| compound | symmetry | system | theory | remark | result |
|---|---|---|---|---|---|
| 3C-carborundum | F-43m | Cd-on-C substitution | HSE06 hybrid DFT | a lower state may be missing | transition level above valence band (+3/+2) 1.05 eV; transition level below conduction band (+3/+2) 1.17 eV; transition level above valence band (+2/+1) 1.31 eV; transition level below conduction band (+2/+1) 0.91 eV; transition level above valence band (+1/0) 2.08 eV; transition level below conduction band (+1/0) 0.15 eV |
| TaCl5 adsorbed on hydroxylated α-cristobalite SiO2(101) with 4.9 single Si–OH groups per nm² | - | coverage 0.61 per nm², intact | r2SCAN+rVV10 | - | deformation energy of the surface 0.29 eV; deformation energy of the adsorbate 0.42 eV; interaction energy of the deformed adsorbate and surface -1.87 eV; nonlocal dispersion term of the adsorption energy -0.43 eV; zero-point energy change on adsorption 0.02 eV; highest harmonic wavenumber of the adsorbate 406 cm-1 |
| gas-phase DEA channel GaH3(py) + e⁻ → H⁻ + GaH2(py) | - | py: pyridine | B2GP-PLYP-D3(BJ)//ωB97X-D3(BJ) | not checked against measurements | thermochemical threshold energy at 0 K 2.95 eV |
| elementary step SiH2N(CH3)2* + * → SiHN(CH3)2* + H* on Mo(111) | - | - | RPBE//rev-vdW-DF2 | - | activation barrier from the adsorbed reactant 0.23 eV |